Calculated properties

formula	symmetry	case	theory	remark	result
triclinic Ba2Se2S	P-1	-	PET-OMat-S (machine-learned potential)	doubtful: the cell and its end members may not have kept one structure	energy relative to the composition-weighted average of Ba2Se3 and Ba2S3 in their P-1 forms 27.72 meV atom⁻¹
NaCa2SbO	P4/mmm	-	mBEEF	-	heat of formation -1.8 eV/atom
tetragonal MoWSe6	P4/n	-	HSE	without LO-TO splitting	highest Γ-point phonon frequency 405 cm^-1
cubic GaAl3N4	P-43m	at 10 GPa	GGA-PBEsol	-	volume per atom 10 A^3/atom